| crystal | space group | system | theory | remark | result |
|---|---|---|---|---|---|
| AsCuGa2S2 | I-4m2, tetragonal | -2% uniaxial deformation along [100] | HSE06 | - | lowest zone-center optical phonon frequency (negative if imaginary) 73.90 1/cm |
| PtY3Zn2 | P-3m1, trigonal | - | r²SCAN+D3(BJ)-ATM | - | formation energy per atom -0.72 eV per atom |
| PbSn | P4/mmm, tetragonal | - | PBEsol | - | cell volume per atom 28.3 Å³/atom |
| Ga2Hf3Rh6Zn | Immm, orthorhombic | - | r2SCAN | doubtful: the cell and its end members may not have kept one structure | excess enthalpy over a mechanical mixture of Fm-3m HfRh2Zn and Fm-3m HfRh2Ga -1.236 meV atom⁻¹ |
| Mg4GeSe5 | I4/m | - | HSE06 | doubtful: the cell's symmetry or starting geometry may have kept it from a lower structure | computed band gap E_g 1.59 eV |
| AuGaMgY | F-43m, cubic | +1% uniaxial deformation along [110] | MACE-MPA-0 (machine-learned potential) | - | strain-induced change in total energy 0.492 meV atom⁻¹; applied uniaxial stress (σ > 0 for tension) 0.760 GPa |
| Pd2AgZn | P4/mmm | on the lattice of Au2AgZn | PBEsol | - | room-temperature resistivity 3.8 μΩ cm |
| SnSTe | I212121 | -3% uniaxial strain along [100], other dimensions held | HSE06 | - | computed lowest direct bandgap 1.760 eV; strain-induced change in total energy 2.909 meV atom⁻¹; applied uniaxial stress (σ > 0 for tension) -0.882 GPa |
| Na2Be2PAs | P-6m2 | - | PBEsol | - | static dielectric constant 12.0 |
| CuLaS3Sn | P21/m, monoclinic | under biaxial strain of +1% in the (001) plane | r2SCAN | doubtful: it relaxed to a cell whose proportions differ from the given one's by over 8% | cell volume per atom 24.9 Å³/atom |
| Co2SnZn | Fm-3m, cubic | +2.4% equibiaxial strain in (110), other strain components zero | optB88-vdW | - | net magnetization 0.13 μB per atom |
| MoNb2Zn | P4/mmm, tetragonal | ε = -2.25% along [110], all other strain components zero | HSE06 | - | computed band gap E_g 0.00 eV |
| CaSSe | Cmcm, orthorhombic | - | HSEsol | - | computed band gap E_g 1.11 eV |
| In3AlP4 | R3m | - | PBEsol | - | lowest zone-center optical phonon frequency (negative if imaginary) 44.58 1/cm; average lattice thermal conductivity at room temperature 28.23 W/m·K; lattice contribution to the thermal conductivity normal to the c axis at room temperature 31.97 W/m·K; isotropic average of the lattice thermal conductivity tensor at room temperature in the absence of isotopic disorder 28.35 W/m·K |
| Al3Hf2Ir3Mg3Zr | Imm2, orthorhombic | - | PBEsol | doubtful | conduction-band effective mass 1.22 m_e |
| AsSc2Te | R-3m, rhombohedral | - | optB88-vdW | - | mean density of states in a window of roughly ±0.2 eV centred on E_F 0.499 states/eV per atom; average Fermi velocity 4.351 10⁵ m/s |